Simulation summary

Task: estimate the MN15-L result for BeHgSiSe4 [I-4].
Answer: theoretical minimum direct energy gap 2.055 eV